Computed values

PBEsol run on ZnLaSn (space group I4/mmm) (remark: doubtful: it relaxed to a cell whose proportions differ from the given one's by over 8%) finished: elastic Debye temperature = 246.2 K
r2SCAN run on In3Al5P6As2 (space group Pm), Hg_In (site 2 of 3), 1/6 substitution (remark: doubtful) finished: net spin moment of the cell = 0.250 μB, largest spin moment on one atom = 0.052 μB
PET-OMat-S (machine-learned potential) run on Sr2InSn (space group Fm-3m), (110) surface, 8.5 Å film finished: surface energy = 0.4 J/m²
r2SCAN run on YNi3Tl2 (space group Cmmm) finished: volume = 18 Å³ per atom
r2SCAN run on TiPdAu2(100) surface (space group Pmmn), 7.0-Å-thick slab finished: work function = 4.8 eV
LDA run on In5Ga3Te4Se4 (space group Cm) (remark: doubtful: the gap is so narrow that the bands may be inverted) finished: mean electron effective mass = 0.25 electron masses
r2SCAN run on Pd10Au2InBi3 (space group Pmmm) finished: energy of mixing from Pd5AuIn2 and Pd5AuBi2 in the I4/mmm structure = -10.39 meV/atom
r2SCAN run on Ba4O3 (space group P-43m) finished: lattice constant a = 6.058 Å, density = 4.460 g/cm³, mean distance to the nearest neighbour = 2.567 Å, mean distance from Ba to its 3 nearest neighbours = 2.567 Å
SCAN run on ordered Ge0.1875Si0.8125 (space group Pmm2) finished: theoretical widest gap near the Fermi level = 0.676 eV, theoretical gap between filled and empty levels = 0.676 eV
LDA run on SrCuO2 (space group Cmcm), W substituting for Cu, 25% W finished: density of states within about 0.4 eV of the Fermi level = 0.226 states/eV per atom
r2SCAN run on Ga3AlP2Sb2(11-20) surface (space group R3m), 8.2-Å-thick slab finished: ionization potential = 5.2 eV
AM05 run on Mg3RuZn8 (space group P3m1) finished: density of states within about 0.4 eV of the Fermi level = 0.252 states/eV per atom
r2SCAN+SOC run on Nb3V2W3 (space group Cmmm) finished: volume = 16 Å³ per atom
HSE06 run on MgZrN2 (space group I41/amd), (110) surface, 11.0 Å film finished: theoretical band gap = 1.9 eV
HSE06 run on CaAg2Se2 (space group P-3m1) finished: theoretical smallest direct gap = 1.504 eV
LDA run on hexagonal TiB2, Ge_Ti, 1/8 substitution finished: density of states within about 0.4 eV of the Fermi level = 0.231 states/eV per atom
PBEsol run on ordered Sr0.5Ca1.5Ge (space group Pmc21) finished: formation energy = -0.6 eV per atom
HSEsol run on InN, Mn_In, 4.17% Mn-doped finished: theoretical gap between filled and empty levels = 0.488 eV, net spin moment of the cell = 4 μB, largest spin moment on one atom = 3.487 μB
r2SCAN+SOC run on TaVMo6 (space group P4/mmm), Hf_Ta, 1/4 substitution finished: density of states within about 0.4 eV of the Fermi level = 0.525 states/eV per atom
HSE06 run on Ca2Ni2Ge, film, in (100) orientation,, thickness ≈ 9 Å, indices referred to the ordered cell, Li substituted for the outermost Ca finished: work function = 3.3 eV
HSE06 run on Sc5GaTe4 (space group I4/m), (110) surface, 12.9 Å film finished: work function = 3.2 eV
HSE06 run on La4Pt3Ni (space group Pmm2) finished: density of states within about 0.4 eV of the Fermi level = 0.637 states/eV per atom
OFR2 run on VMoNi8 (space group P4/m) finished: density of states within about 0.4 eV of the Fermi level = 1.211 states/eV per atom
HSE06 run on V3W2Mo3(010) surface (space group Immm), 4.4-Å-thick slab finished: theoretical band gap = 0.0 eV